{"formula": "r-Al2Ti", "case": "Bi_{Ti} center, 1 in 8", "xc": "rev-vdW-DF2", "remark": "doubtful: it includes the strain energy of another functional's geometry", "substitutional energy [eV]": 3.66}